Computed values

Compound & Method & Remark & First-neighbor distance to Mo at the foot of the step [Å] & Bader net atomic charge at the bottom of the step [e] & Absolute Hirshfeld spin magnetic moment at the base of the step [μ_B] \\
\hline
a single Mo adatom at a close-packed step, with Bi in every second site of its edge, of Mo(110) & r²SCAN+rVV10 & the adatom is metastable, as it's lower once it enters or rearranges the surface; the slab's magnetism may be an artefact; the added element's arrangement is assumed & 2.37 & -0.07 & 0.01 \\